Calculations on CoPtAgAl (space group P4mm) with SevenNet-l3i5 (machine-learned potential) yield a bulk modulus K of 197 GPa.